r²SCAN+rVV10 run on B1-phase GaN with Mg occupying 16.7% and Ta occupying 8.33% of cation sites, fully relaxed Ga36Mg8Ta4N48 supercell, one special quasi-random structure finished: effective coordination number of gallium = 5.8, average bond distance of Ga to its bonded neighbors = 2.107 angstrom, effective coordination number of tantalum = 5.7, average bond distance of Ta to its bonded neighbors = 2.081 angstrom, effective coordination number of magnesium = 5.9, average bond distance of Mg to its bonded neighbors = 2.191 angstrom
rev-vdW-DF2 run on cyclo[CH2CH2CHCHCH2CHCHCH]_ad + O_ad → cyclo[CH2CHCHCH2CHCHCHCH]_ad + OH_ad on the (100) surface of Rh (remark: not checked against measurements) finished: surface reaction energy ΔE, each adsorbate in its own cell = -0.64 eV